orthorhombic Sb2S3 (100)/rhombohedral NaYS2 (10-14) stack
functional: r2SCAN+rVV10
work per unit area to separate the interface into two free surfaces: 0.29 J/m^2
minimum interfacial distance: 2.91 Å
interface dipole potential step ΔV: -0.06 eV

hexagonal Al5C3N (0001)/tetragonal InGaAs2 (112) [zincblende (110)] interface
functional: r2SCAN+rVV10 with HSE06 band edges
barrier height for holes going from Al5C3N to InGaAs2: -0.28 eV
barrier height for electrons going from InGaAs2 to Al5C3N: 1.46 eV

rhombohedral Bi (01-12)/rhombohedral AlF3 (10-14) stack
functional: r2SCAN+rVV10
remark: this method failed a lab check: work of separation
work per unit area to separate the interface into two free surfaces: 0.18 J/m^2

orthorhombic Cu2GeTe3 (010) on a zircon-type ZrSiO4 (100) substrate
functional: r2SCAN+rVV10 with HSE06 band edges
remark: this method failed a lab check: a barrier's change between two metals on one substrate
electron barrier height: 2.57 eV
hole barrier height: 3.92 eV

Co (0001)/single-layer SnS contact
functional: r2SCAN+rVV10 with HSE06 band edges
remark: the sheet didn't stay whole; this method failed a lab check: a barrier's change between two contacts, against spectra
electron barrier height: 0.90 eV
hole barrier height: 1.238 eV

VIr3/ZnSe (110)
functional: r2SCAN
interfacial energy per unit area (γ_int): 1.62 J/m^2

Fm-3m ZrN(100) on P63mc BeO(11-20)
functional: r2SCAN+rVV10
minimum interfacial distance: 1.89 Å
interface dipole potential step ΔV: -1.44 eV

Pm-3m YbHg(111) on P63/mmc Zr(0001)
functional: r2SCAN+rVV10
work per unit area to separate the interface into two free surfaces: 2.50 J/m^2
minimum interfacial distance: 2.88 Å
contact potential difference Φ(YbHg) − Φ(Zr): -0.45 eV

tetragonal Y2BiO2 (001)/wurtz-kesterite Ag2ZnSiS4 (010) stack
functional: r2SCAN+rVV10
minimum interfacial distance: 2.84 Å
interface dipole potential step ΔV: 0.00 eV

Rh on AlSb(001)
functional: r2SCAN with HSE06 band edges
remark: this method failed a lab check: a barrier's change between two contacts on one III–V crystal; this method failed a lab check: a barrier's change between two nitrides or other such compounds on Si or Ge
electron barrier height: 1.04 eV
hole barrier height: 0.53 eV

monoclinic Ga2O3 (100)/double perovskite Ca3WO6 (001) interface
functional: r2SCAN+rVV10 with HSE06 band edges
barrier height for holes going from Ga2O3 to Ca3WO6: -0.51 eV
barrier height for electrons going from Ca3WO6 to Ga2O3: -0.96 eV

P63/mmc Tc(0001) on Pnma YFeO3(110)
functional: r2SCAN+rVV10 with HSE06 band edges
remark: this method failed a lab check: a barrier's change between two metals on one substrate
electron barrier height: 1.02 eV
hole barrier height: 2.61 eV